Simulation summary

SrIr₂GeAs (I4mm, #107) by r2SCAN => minimum Ir–As interatomic distance 2.45 Å, minimum Ir–Ge interatomic distance 2.46 Å, minimum Sr–As interatomic distance 3.32 Å
TiCd (P4/nmm, #129) by r2SCAN => dNN(Cd–Cd) 2.87 Å, dNN(Ti–Ti) 2.87 Å